Calculated properties

Formula, Space group, Functional, Result
TiNa3KO4, No. 2, r²SCAN, formation energy -2.30 eV per atom
Al8Zn3Mg3, No. 71, r²SCAN, mean Bader basin volume (Mg) 6.8 Å³; mean Bader basin volume (Zn) 20.0 Å³; mean Bader basin volume (Al) 20.8 Å³
α-mercurous molybdate, -, r2SCAN+rVV10, elastic constant (C46) -0.4 GPa
NbYSi, No. 129, r²SCAN, resistivity times mean free path along worst axis 44.8 ×10⁻¹⁶ Ω m²; spin polarisation of current 24 %